When Cr$_3$Ni (Pm$\bar{3}$n, No. 223) is calculated with PBEsol, the mean atomic volume is 10.9 Å³/atom.